formula & case & theory & remark & lower bound on the transition state's imaginary frequency [cm-1] & zero-point correction to the transition-state energy (relative to the separated reactants) [eV] \\
\hline
SiOCH model surface of methylated a-SiO$_2$ (2.8 Si-CH$_3$/nm², 1.4 OH/nm²) & reaction O-H* + Cu(hfac)2 → O-Cu(hfac)* + Hhfac (Cu(hfac)2 = bis(hexafluoroacetylacetonato)copper), 2.90 nm² supercell & r2SCAN+rVV10 & one patch of a glass that a learned potential made; the slab may have a lower form & 92 & 0.03 \\
O-precovered Ru(0001) (θ = 0.25 ML, hcp hollows, 2×2 structure) & reaction MoCl5 → MoCl4* + Cl*, 1.01 nm² supercell & r2SCAN+rVV10 & - & 78 & 0.02 \\